r2SCAN meta-GGA predicts that the (100) surface plane of YRh3P2 (yttrium rhodium phosphide) [C2/m] has an E_surf of 1.61 J m-2.
r2SCAN meta-GGA gives the (10-1) surface plane of Ag4 Se5 Te1 [P1] (remark: perhaps lowered by a distortion) an E_surf of 0.21 J m-2.
r2SCAN meta-GGA predicts that intermetallic PrNi5Sn [P63/mmc] (remark: 4f moments left out; the magnetic order is undecided) has a net magnetic moment μ of 0.00 μB per atom.
r2SCAN meta-GGA predicts that Ti3S (titanium sulfide) [Cmcm] has a formation energy per atom of -0.92 eV per atom.
r2SCAN, against HSE06's band edges gives N_{Si} in 6H-SiC a donor transition level below the conduction band minimum of 1.07 eV and an E_A − E_V of 2.36 eV.
In the lab, Al2O3 (corundum, R-3c) shows a density of 4 g/cm³ (298 K) and a cohesive energy of 731 kcal/mol, or 6.34 eV per atom. r2SCAN meta-GGA predicts that corundum (Al2O3) (spin-restricted) has a calculated density of 3.99 g/cc and a cohesion energy of 6.45 eV per atom.
As measured, In4SnS8 (Fd-3m) has a band gap of 2.0 eV (approximate). HSE06 hybrid DFT predicts that In4SnS8 (indium tin sulfide) [R3m] has a calculated direct gap E_g^dir of 1.36 eV and a calculated fundamental gap including spin–orbit effects of 1.32 eV.
RPBE gives the (011) surface plane of intermetallic Mg4NiPb [Immm] a RPBE adsorption energy of Cl of -2.00 eV, a RPBE adsorption energy of OH of -1.52 eV and a RPBE adsorption energy difference ΔE_Cl − ΔE_OH of -0.483 eV.